{"formula": "B1 magnesia", "case": "Mg-site Os (Os(Mg)), net spin 3 μB at charge +3 and 2 μB at charge +2", "xc": "HISS", "remark": "such values missed their lab check", "vertical emission energy if radiative (electron capture at charge +3) [eV]": 4.74, "vertical photoionization energy (electron release from charge +2) [eV]": 7.15, "vertical emission energy if radiative (hole capture at charge +2) [eV]": 0.66, "vertical photoionization energy (hole release from charge +3) [eV]": 3.07}
{"formula": "anatase TiO2", "sg": "I41/amd", "case": "vanadium (V, which isn't a vacancy) on Ti's site, net spin 0 μB at charge +1 and 1 μB at charge 0", "xc": "HISS", "remark": "such values missed their lab check", "vertical emission energy if radiative (electron capture at charge +1) [eV]": 1.10, "vertical photoionization energy (electron release from charge 0) [eV]": 3.40}
{"formula": "antiferrodistortive STO", "case": "Ti-site Cd (Cd(Ti)), net spin 1 μB at charge -1 and 0 μB at charge -2", "xc": "DD-r2SCAN", "remark": "one charge is never the lowest (negative U); depends on the cell's size; may include a distortion of the host itself; such values missed their lab check", "vertical emission energy if radiative (electron capture at charge -1) [eV]": 1.55, "vertical photoionization energy (hole release from charge -1) [eV]": 2.20}
{"formula": "IGZO", "sg": "P2/m", "case": "vacancy–W complex (V(Zn)–W(In)), with its cations ordered, on the In site with 6 O neighbours at a mean 2.19 Å, net spin 1 μB at charge +2 and 0 μB at charge +1", "xc": "r²SCAN", "remark": "one charge would lose its carrier to a band; such energies were too low in their lab check", "vertical emission energy if radiative (electron capture at charge +2) [eV]": 1.62, "vertical photoionization energy (hole release from charge +2) [eV]": 0.17}
{"formula": "disilicon dinitride oxide", "sg": "Cmc21", "case": "O-site F (F(O)), net spin 1 μB at charge 0 and 0 μB at charge -1, in a metastable form at charge 0", "xc": "DD-r2SCAN", "remark": "one charge is never the lowest (negative U); it has rearranged away from the named sites; such values missed their lab check", "vertical emission energy if radiative (electron capture at charge 0) [eV]": 0.60, "vertical photoionization energy (electron release from charge -1) [eV]": 6.34, "vertical emission energy if radiative (hole capture at charge -1) [eV]": 1.71, "vertical photoionization energy (hole release from charge 0) [eV]": 7.45}
{"formula": "monoclinic HfO2", "sg": "P21/c", "case": "F on O's site next to Lu on Hf's site, on the O site with 3 Hf neighbours at a mean 2.08 Å, net spin 0 μB at charge 0 and 1 μB at charge -1", "xc": "HSE06", "remark": "depends on the cell's size; the host also self-traps holes; such energies were too low in their lab check", "vertical emission energy if radiative (hole capture at charge -1) [eV]": 4.63}
{"formula": "w-aluminum nitride", "case": "Al-site Pt (Pt(Al)), net spin 1 μB at charge -2 and 0 μB at charge -3", "xc": "HSE06", "remark": "such energies were too low in their lab check", "vertical emission energy if radiative (electron capture at charge -2) [eV]": 0.37, "vertical photoionization energy (electron release from charge -3) [eV]": 2.24, "vertical emission energy if radiative (hole capture at charge -3) [eV]": 3.35, "vertical photoionization energy (hole release from charge -2) [eV]": 5.23}
{"formula": "zinc-blende GaAs", "sg": "F-43m", "case": "As on Ga's site next to a vacancy of Ga, net spin 1 μB at charge 0 and 0 μB at charge -1", "xc": "HISS", "remark": "such values missed their lab check", "vertical emission energy if radiative (electron capture at charge 0) [eV]": 0.86, "vertical photoionization energy (electron release from charge -1) [eV]": 1.44, "vertical emission energy if radiative (hole capture at charge -1) [eV]": 0.28, "vertical photoionization energy (hole release from charge 0) [eV]": 0.85}